Simulation summary

Crystal  System  Functional  Remark  Result
hydroxylated alpha-Al2O3 (0001) carrying 15.3 × 10¹⁴ bridging OH/cm²  band of the torsion of OH bonded to Mo (mixed with the bend of OH bonded to two Al; antisymmetric Al-O stretch of OH bonded to two Al; one mode per cell) at the reacting site after the step O-MoF5* + H2O → O-MoF4(OH)* + HF (earlier: MoF6 binds at O-H and loses F as HF), cell area 1.4 nm²  r²SCAN+rVV10  not checked against measurements; the product may have lower forms; less sure, as it couples to atoms that were held  IR band intensity per simulation cell (electric field along the surface normal) 4.3 km/mol
OH-terminated α-cristobalite SiO2(101) with 4.9 single Si-OH groups per nm²  band of the Si-O stretch of OH bonded to Si (mixed with the bend of OH bonded to Si; motion of the slab's own bonds; the lower in wavenumber of 2 such; 3 modes per cell) at the reacting site before the step Al-O-H* + HfCl4 → Al-O-HfCl3* + HCl (earlier: AlMe3 monomer binds at O-H and loses Me as CH4, then H2O replaces the grafted group's Me with OH, releasing CH4 (twice)), cell area 1.6 nm²  GGA-PBEsol  not checked against measurements; rough, from few k-points  IR intensity per cell summed over both in-plane directions 310 km/mol